DFT results

formula  symmetry  functional  result  lab value
BiCrF6  R-3  r2SCAN+U and HSE06  electronic contribution to the dielectric constant 2.66; ionic dielectric constant 6.58; n 1.63; optical birefringence 0.035; below-bandgap Fresnel reflectance 0.058; clamped-ion polarisability 9.98 Å³ per formula unit  -
calcium nitride bromide (Ca2NBr)  R-3m  HSE06  electronic contribution to the dielectric constant 4.38; n 2.09; optical birefringence 0.014; below-bandgap Fresnel reflectance 0.125; clamped-ion polarisability 10.3 Å³ per formula unit  -
NaMnF3  Pnma  r2SCAN+U and HSE06  electronic contribution to the dielectric constant 2.11; n 1.45; optical birefringence 0.002; below-bandgap Fresnel reflectance 0.034; clamped-ion polarisability 4.08 Å³ per formula unit; highest polar LO phonon frequency 501 cm-1  refractive index = 1.425 (distorted perovskite, at 589 nm)
BaGa2S2Te2  Cccm  HSE06  electronic contribution to the dielectric constant 5.75; n 2.40; optical birefringence 0.472; below-bandgap Fresnel reflectance 0.169; clamped-ion polarisability 31.6 Å³ per formula unit  -
AgAsO5Sn  C2/c  HSE06  electronic contribution to the dielectric constant 3.57; n 1.89; optical birefringence 0.049; below-bandgap Fresnel reflectance 0.095; clamped-ion polarisability 11.6 Å³ per formula unit  -
Na2Te2O7  Imma  HSE06  electronic contribution to the dielectric constant 3.36; n 1.83; optical birefringence 0.064; below-bandgap Fresnel reflectance 0.086; clamped-ion polarisability 14.4 Å³ per formula unit  -
half-Heusler NiSbY  -  HSE06  electronic contribution to the dielectric constant 15.0; n 3.87; optical birefringence 0.000; below-bandgap Fresnel reflectance 0.348; clamped-ion polarisability 12.5 Å³ per formula unit  -
Ag2BaHfSe4  I222  r2SCAN and r2SCAN+rVV10  electronic contribution to the dielectric constant 6.83; ionic dielectric constant 6.21; n 2.61; optical birefringence 0.114; below-bandgap Fresnel reflectance 0.199; clamped-ion polarisability 34.9 Å³ per formula unit  -
BaF10Se2  C2/c  r2SCAN and r2SCAN+rVV10  electronic contribution to the dielectric constant 2.51; ionic dielectric constant 5.11; n 1.59; optical birefringence 0.103; below-bandgap Fresnel reflectance 0.051; clamped-ion polarisability 14.5 Å³ per formula unit  -
yttrium molybdate (Y2Mo3O12)  Pba2  r²SCAN  electronic contribution to the dielectric constant 3.25; ionic dielectric constant 5.08; n 1.80; optical birefringence 0.049; below-bandgap Fresnel reflectance 0.082; clamped-ion polarisability 29.0 Å³ per formula unit  Y2Mo3O12 (phase not stated): refractive index = 2.031 (at 589 nm)
B2Na2O10TeTm2  P21/c  r²SCAN  electronic contribution to the dielectric constant 3.17; ionic dielectric constant 6.30; n 1.78; optical birefringence 0.029; below-bandgap Fresnel reflectance 0.079; clamped-ion polarisability 19.9 Å³ per formula unit  -
Lu(CH3ON)2(HCO2)3  C2  HSE06  electronic contribution to the dielectric constant 2.51; n 1.59; optical birefringence 0.043; below-bandgap Fresnel reflectance 0.051; clamped-ion polarisability 19.2 Å³ per formula unit  -